First-principles data

Within dielectric-dependent r²SCAN hybrid on r²SCAN geometries, the perfect 60° dislocation in AlSb (F-43m) (Burgers vector 1/2⟨110⟩, line along ⟨110⟩, glide plane (111), core structure: glide set, with a 5/7 ring and a single period, dipole array with cores 21 Å apart) (remark: the same calculation in HSE06 missed its lab check) is found to have a topmost filled level over both cores, measured from the top of the bulk valence band, at a bulk gap of 1.92 eV of 0.23 eV and a lowest unoccupied state above the bulk valence band maximum, over both dislocation cores, for a bulk band gap of 1.92 eV of 1.33 eV. Within r2SCAN, the threading screw (c-type) dislocation in AlN (P63mc) (Burgers vector [0001], line along [0001], lowest core structure found, dipole array with cores 19 Å apart) (remark: the same calculation in HSE06 missed its lab check) is found to have a highest occupied electronic state referenced to the bulk valence band edge (bulk E_g = 4.91 eV) of 1.03 eV and an E_LUMO − E_VBM(bulk) (bulk E_g = 4.91 eV) of 3.78 eV. Within HSE06 on r²SCAN geometries, the screw-oriented perfect dislocation in boron arsenide (BAs) (F-43m) (slip vector 1/2⟨110⟩, dislocation line ∥ ⟨110⟩, minimum-energy core of those found, 17 Å between the two cores of the dipole) (remark: this method missed its lab check) is found to have a highest occupied electronic state referenced to the bulk valence band edge (bulk E_g = 1.84 eV) of 0.11 eV and an E_LUMO − E_VBM(bulk) (bulk E_g = 1.84 eV) of 1.38 eV. Within r2SCAN, the Frank partial at the edge of an interstitial-type faulted loop in indium phosphide (InP) (F-43m) (Burgers vector b = 1/3⟨111⟩, dislocation line ∥ ⟨110⟩, stacking fault plane (111), most stable core found, periodic dipole array, core–core distance 21 Å) (remark: the same calculation in HSE06 missed its lab check; the cell has little or no gap, so it may not be converged) is found to have a topmost filled level over both cores, measured from the top of the bulk valence band, at a bulk gap of 1.03 eV of 0.79 eV and a lowest unoccupied state above the bulk valence band maximum, over both dislocation cores, for a bulk band gap of 1.03 eV of 0.85 eV. The vacancy Frank partial in carbon (C) (Fd-3m) (Burgers vector b = 1/3⟨111⟩, dislocation line ∥ ⟨110⟩, stacking fault plane (111), most stable core found, periodic dipole array, core–core distance 11 Å) was studied in r2SCAN (remark: the same calculation in HSE06 missed its lab check), where its highest occupied electronic state referenced to the bulk valence band edge (bulk E_g = 4.38 eV) equals -0.06 eV and its E_LUMO − E_VBM(bulk) (bulk E_g = 4.38 eV) equals 3.29 eV. Within r2SCAN, the non-dissociated 60° dislocation in zinc sulphide (ZnS) (F-43m) (Burgers vector 1/2⟨110⟩, line along ⟨110⟩, glide plane (111), core structure: glide set, with a 5/7 ring and a single period, dipole array with cores 19 Å apart) (remark: the same calculation in HSE06 missed its lab check) is found to have a topmost filled level over both cores, measured from the top of the bulk valence band, at a bulk gap of 2.71 eV of 1.32 eV and a lowest unoccupied state above the bulk valence band maximum, over both dislocation cores, for a bulk band gap of 2.71 eV of 1.93 eV. The 90° Shockley partial dislocation on the basal plane in indium nitride (InN) (P6₃mc) (b = 1/3⟨1-100⟩, line direction ⟨11-20⟩, slip plane (0001), lowest-energy core structure found, dislocation dipole array with core separation 12 Å) was studied in r2SCAN (remark: the same calculation in HSE06 missed its lab check; the cell has little or no gap, so it may not be converged), where its topmost filled level over both cores, measured from the top of the bulk valence band, at a bulk gap of 0.08 eV equals 0.97 eV and its lowest unoccupied state above the bulk valence band maximum, over both dislocation cores, for a bulk band gap of 0.08 eV equals 1.01 eV. Within HSE06 on r²SCAN geometries, the Lomer dislocation in silicon (Si) (Fd-3m) (Burgers vector 1/2⟨110⟩, line along ⟨110⟩, glide plane (001), core structure: 5/7 ring, dipole array with cores 19 Å apart) (remark: this method missed its lab check; the crystal between the cell's cores is strongly sheared) is found to have a highest occupied electronic state referenced to the bulk valence band edge (bulk E_g = 1.15 eV) of 0.23 eV and an E_LUMO − E_VBM(bulk) (bulk E_g = 1.15 eV) of 0.93 eV. The 30° Shockley partial in AlAs (F-43m) (Burgers vector 1/6⟨112⟩, line along ⟨110⟩, glide plane (111), core structure: glide set, with its core atoms paired along the line, dipole array with cores 19 Å apart) was studied in HSE06 on r²SCAN geometries (remark: this method missed its lab check), where its topmost filled level over both cores, measured from the top of the bulk valence band, at a bulk gap of 2.09 eV equals 0.68 eV and its lowest unoccupied state above the bulk valence band maximum, over both dislocation cores, for a bulk band gap of 2.09 eV equals 1.83 eV. Within dielectric-dependent r²SCAN hybrid on r²SCAN geometries, the perfect screw dislocation in GaP (F-43m) (Burgers vector 1/2⟨110⟩, line along ⟨110⟩, core structure: shuffle set, in the middle of a six-membered ring, dipole array with cores 19 Å apart) (remark: the same calculation in HSE06 missed its lab check) is found to have a highest occupied electronic state referenced to the bulk valence band edge (bulk E_g = 2.35 eV) of 0.20 eV and an E_LUMO − E_VBM(bulk) (bulk E_g = 2.35 eV) of 1.79 eV.